Computed values

| formula | theory | remark | reaction energy (each species adsorbed separately) [eV] |
|---|---|---|---|
| cyclo[C(CHO)CHCHCHCH]* → cyclo[C(CO)CHCHCHCH]* + H* on Rh(100) | rev-vdW-DF2 | not checked against measurements | 0.07 |
| reaction Mo((CH3)3CN)2(N(CH3)2)2* → Mo((CH3)3CN)2(CH3NCH2)(N(CH3)2)* + H* on Mo/Si-terminated tetragonal MoSi2(110) | rev-vdW-DF2 | this method puts whole depositions too far uphill | 0.08 |